Calculated properties

At the r2SCAN with half a core hole level, an O atom (neighbours Zn at 1.96 Å (which has 4 O), Ga at 2.03 Å (5 O), In at 2.13 Å (5 O), In at 2.29 Å (6 O); 2.71 Å from the defect) at an O vacancy (charge +2; the missing O was bonded to 1 In, 1 Ga and 2 Zn; nearest metals Zn at 2.2 Å, Zn at 2.4 Å, In at 2.4 Å, Ga at 3.0 Å and In at 3.6 Å) in InGaZnO₄ with an amorphous structure (remark: such values missed their lab check; a learned potential made the glass; includes a lasting rearrangement of the glass) shows a change in oxygen K-edge X-ray absorption onset energy from that of the same atom without the defect of 0.11 eV and an E_centroid(with defect) − E_centroid(without defect) for the same atom's O K-edge absorption of 0.20 eV.